DFT results

monoclinic W$_{5}$NbTaAl (Pm) was studied in RPA@r²SCAN, where its energy of mixing from AlTa2W5 and AlNb2W5 in the Pm structure equals 1.011 meV/atom.